DFT results

Task: estimate the HSE06@PBE result for BaO6SrZr2 (Cmmm).
Answer: theoretical lowest direct bandgap 5.287 eV